Simulation summary

r²SCAN run on monoclinic SrCu2ThS4 in P2/m, No. 10 finished: G-modulus = 25 GPa, modulus of elasticity in tension = 65 GPa
r²SCAN run on rhombohedral CoNiSi2 in R3, No. 146 finished: G-modulus = 101 GPa, modulus of elasticity in tension = 265 GPa
r²SCAN run on rhombohedral MgZr2Nb2Al5 in R-3m, No. 166 finished: G-modulus = 87 GPa, modulus of elasticity in tension = 211 GPa
r2SCAN+rVV10 run on tetragonal Cu2FeInSe4 in I-42m, No. 121 finished: G-modulus = 22 GPa, modulus of elasticity in tension = 59 GPa